DFT results

BaB2HfO6 (R-3), substitutional Bi on the Hf site, substitution level 1/4 by DD-RSH-CAM → calculated largest energy gap near the Fermi level 4.424 eV, calculated energy separation between the highest filled and lowest empty states 2.628 eV, cell spin magnetic moment 1 Bohr magnetons, largest local magnetic moment (spin contribution) 0.242 Bohr magnetons
Pt2RhCo5V4 (Cm) by DFT (r2SCAN) → V/N 12.2 A^3/atom
Zr3TiTe8 (R-3m), sheet, 1 layer by r2SCAN+SOC → calculated band gap Eg 0.00 eV
Pd2In3 (P-3m1) by PBEsol+SOC → DOS within ~0.4 eV of EF 0.289 states/eV per atom